Compound  Space group  Case  Theory  Remark  Result
baddeleyite (zirconia)  -  rhodium-for-zirconium substitution (Rh_Zr), growth conditions chosen to minimise the dopant's formation energy, chemical potentials of -0.32 eV (Rh) and -8.68 eV (Zr) referenced to the elements  r2SCAN with HSE06 band edges  a lower state may be missing; not checked against measurements  formation energy with Fermi level at valence band top (charge +5) -0.41 eV; formation energy with Fermi level at valence band top (charge +3) -0.48 eV
YAuIn  P-62m  r2SCAN structure  HSE06 hybrid DFT  -  mean Fermi velocity 6.91 ×10⁵ m/s
Cl-loss channel forming HfCl2(NSi2H6)⁻ in DEA to gaseous HfCl3(NSi2H6)  -  -  PBE0-D3(BJ)//ωB97X-D3(BJ)  not checked against measurements  thermochemical threshold energy at 0 K 3.94 eV
CFO* → CO* + F* on Ir(111)  -  -  harmonic transition-state theory on r2SCAN+rVV10//rev-vdW-DF2  the same calculation in rev-vdW-DF2 missed its lab check on barriers  log10 of the forward rate constant in s⁻¹ (200 °C) 9.6; log10 of the forward rate constant in s⁻¹ (300 °C) 10.3; log10 of the forward rate constant in s⁻¹ (400 °C) 10.8; log10 of the backward rate constant in s⁻¹ (300 °C, per site at unit coverages) 3.0
amorphous oxide with a metal composition of In:Ga:Zn = 4:2:3  -  In atom (neighbours O at 2.08, 2.15, 2.16, 2.22 and 2.25 Å; nearest metal In at 3.00 Å; 2.14 Å from the defect) at an O vacancy (charge +1; the missing O was bonded to 3 In; nearest metals In at 2.1 Å, In at 2.1 Å, In at 2.5 Å, Zn at 2.9 Å and In at 3.3 Å)  LAK on r2SCAN geometries  not checked against measurements; a learned potential made the glass; it may ionize in a larger cell; the isotropic part lacks core polarization; this form is never the stable one in HSE06  isotropic ¹¹⁵In hyperfine coupling 981 MHz; principal ¹¹⁵In hyperfine value (smallest in size) 936 MHz; principal ¹¹⁵In hyperfine value (middle in size) 940 MHz; principal ¹¹⁵In hyperfine value (largest in size) 1068 MHz
gas-phase oxidative addition of SiH2Cl2 to Mo(CO)5 to form MoH(SiHCl2)(CO)5  -  -  transition-state theory with Eckart tunneling on ωB97M-V//ωB97X-D3(BJ) (ωB97X-V for some structures)  this method missed its lab check on rates; in ωB97M-V at 300 °C it's limited by collisions, so only an upper bound; overstated, as the saddle lies below the reactants; may be far slower at low pressure; another path may be far faster  log10 of the rate constant in cm³ molecule⁻¹ s⁻¹ (100 °C, high-pressure limit) -9.6; log10 of the rate constant in cm³ molecule⁻¹ s⁻¹ (200 °C, high-pressure limit) -9.5; log10 of the rate constant in cm³ molecule⁻¹ s⁻¹ (300 °C, high-pressure limit) -9.5; log10 of the rate constant in cm³ molecule⁻¹ s⁻¹ (400 °C, high-pressure limit) -9.7
P6_3mc GaN  -  stress-free, single domain  r2SCAN meta-GGA  not checked against measurements  piezoelectric constant e33 0.73 C/m²; piezoelectric constant e31 -0.41 C/m²; piezoelectric constant e15 -0.28 C/m²; piezoelectric constant e31,f of a clamped film -0.58 C/m²
CaTiO3-based perovskite alloy with 2 La on the Ca sublattice and 2 Sc on the Ti sublattice per 8 formula units  -  one SQS supercell relaxed to zero stress, P1 symmetry, apc ≤ bpc ≤ cpc, monodomain, fixed-strain response at T = 0 K  r2SCAN+rVV10 with PBEsol's Born charges and ε∞  this method missed its lab check; the perovskite cell's tilts and polarity may come from its cation order; functionals disagree on how polar it is; the cell is polar, so this may be a frozen ferroelectric's response; r2SCAN+rVV10 overestimates undoped CaTiO3's permittivity  lowest principal static permittivity 55.6; middle principal static permittivity 80.6; highest principal static permittivity 282